{"compound": "PbSi3C2Ge2", "space_group": "Pm", "method": "vdW-DF-cx", "density of states N(E) averaged over approximately EF ± 0.2 eV [states/eV per atom]": 0.296}
{"compound": "C15 ScIr2", "space_group": "Fd-3m", "method": "PBE+rVV10L", "density of states N(E) averaged over approximately EF ± 0.2 eV [states/eV per atom]": 0.673}
{"compound": "CuAgInSn", "space_group": "P3m1", "system": "+3% isotropic strain within the (10-10) plane", "method": "DFT-PBEsol", "density of states N(E) averaged over approximately EF ± 0.2 eV [states/eV per atom]": 0.377, "avg. Fermi velocity vF [10⁵ m/s]": 9.422, "strain energy [meV atom⁻¹]": 11.48, "average in-plane normal stress (+ tensile, − compressive) [GPa]": 2.896}
{"compound": "Co2PtNiSi4", "space_group": "Pm", "method": "SCAN", "density of states N(E) averaged over approximately EF ± 0.2 eV [states/eV per atom]": 0.197}
{"compound": "WReO6", "system": "2D sheet, ε_biax = +4.8% in plane", "method": "DFT-PBE", "remark": "doubtful", "density of states N(E) averaged over approximately EF ± 0.2 eV [states/eV per atom]": 0.267}
{"compound": "Mn2Co2N", "space_group": "Cmmm", "system": "uniaxially strained by +1.5% along [100]", "method": "DFT-PBEsol", "density of states N(E) averaged over approximately EF ± 0.2 eV [states/eV per atom]": 0.775, "spin polarization near the Fermi level [%]": 19.20, "maximum spin magnetic moment on a single atom [Bohr magnetons]": 2.543, "strain energy [meV atom⁻¹]": 1.097, "uniaxial stress σ (positive in tension) [GPa]": 2.261}
{"compound": "Si3CGe2", "space_group": "P3m1", "system": "-0.5% isotropic strain within the (10-10) plane", "method": "GFN1-xTB (tight binding)", "density of states N(E) averaged over approximately EF ± 0.2 eV [states/eV per atom]": 0.074, "strain energy [meV atom⁻¹]": -8.903, "average in-plane normal stress (+ tensile, − compressive) [GPa]": 2.251}
{"compound": "Ni2SeTe", "space_group": "P-6m2", "method": "DFT (LDA)", "density of states N(E) averaged over approximately EF ± 0.2 eV [states/eV per atom]": 0.602, "avg. Fermi velocity vF [10⁵ m/s]": 4.455}
{"compound": "LiCu2P2", "space_group": "I4/mmm", "system": "uniaxially strained by +2.4% along [001]", "method": "LAK", "density of states N(E) averaged over approximately EF ± 0.2 eV [states/eV per atom]": 0.191}
{"compound": "InBPAs", "space_group": "R3m", "system": "lattice fixed to that of GaBPAs", "method": "r²SCAN+rVV10", "density of states N(E) averaged over approximately EF ± 0.2 eV [states/eV per atom]": 0.181, "avg. Fermi velocity vF [10⁵ m/s]": 4.210}
{"compound": "Ti4HfCN4", "space_group": "R3m", "method": "DFT-PBE", "density of states N(E) averaged over approximately EF ± 0.2 eV [states/eV per atom]": 0.387}
{"compound": "Ag3Au3Sn2", "space_group": "Pm", "method": "DFT-PBEsol", "density of states N(E) averaged over approximately EF ± 0.2 eV [states/eV per atom]": 0.277}